Simulation summary

We ran r2SCAN molecular dynamics on the recoil ejection of F from the surface of initially bare TiN(100), then modified (added F: 1.4 per nm²) (kick along the outward normal to the F atom, which has 1 F-Ti bond to the surface and is outermost, 0.71 nm² cell at 0 K) (remark: not checked against measurements; the fragment may still share charge with the slab where its flight was stopped) and found that its outward kinetic energy left to the F once it has escaped (estimated after a recoil of 6.416 eV) is 0.20 eV.
We ran r2SCAN molecular dynamics on the recoil ejection of F from the surface of tungsten (110) (clean starting surface, added fluorine coverage 4.7 nm⁻²) (kick along the outward normal to the F atom, which has 2 F-W bonds to the surface and is outermost, 0.85 nm² cell at 0 K) (remark: not checked against measurements) and found that its outward kinetic energy left to the F once it has escaped (estimated after a recoil of 7.894 eV) is 2.39 eV.